Computed values

[HSE06 hybrid DFT] diamond cubic Si (Fd-3m), Sn on Si's site next to Zn on Si's site, charge -1, spin 1/2, about C3v symmetry, nucleus: Si with 4 Si at 2.35 to 2.36 Å, 3.91 Å from the atom with the most spin, mean of 3 alike (remark: the isotropic part lacks core polarization): weakest principal silicon-29 hyperfine coupling = -11.4 MHz, middle principal silicon-29 HFC value by magnitude = -12.0 MHz, ²⁹Si principal hyperfine coupling constant of largest magnitude = -22.9 MHz